DFT results

RhRu2 in P-3m1, (10-10) surface, 11.7 Å film
functional: PW91
remark: doubtful: it includes the strain energy of another functional's geometry
specific surface energy: 2.8 J/m²

ZnSiN2 in R3m, (11-20) surface, 6.2 Å film
functional: PBE
specific surface energy: 1.0 J/m²

Pb₃C₂Ge in P3m1, (112̄0) surface plane, 8.0 Å film
functional: PET-OMAD-S (machine-learned potential)
specific surface energy: 0.6 J/m²

Cd₅S₄Se in Imm2, (100) surface plane, 6.2 Å film
functional: r2SCAN
remark: doubtful: it includes the strain energy of another functional's geometry
specific surface energy: 0.5 J/m²

HfTiSi₂ in P2₁/m, (110) surface plane, 12.0 Å film
functional: r2SCAN
remark: doubtful: it includes the strain energy of another functional's geometry
specific surface energy: 2.2 J/m²

ZrMoN₂ in P6̄m2, (112̄0) surface plane, 5.5 Å film
functional: SevenNet-0 (machine-learned potential)
specific surface energy: 0.6 J/m²

2H-aluminum monophosphide, (101̄0) surface plane, 16.7 Å film
functional: PBEsol
specific surface energy: 0.9 J/m²

Heusler Co2MnGa in Fm-3m, (110) surface, 6.0 Å film
functional: PBEsol
specific surface energy: 2.5 J/m²